Formula	Symmetry	Theory	net spin moment [μ_B/atom]
monoclinic PTe<sub>16</sub>Se<sub>7</sub>O<sub>56</sub>	Cm	HSE06+D3	0.00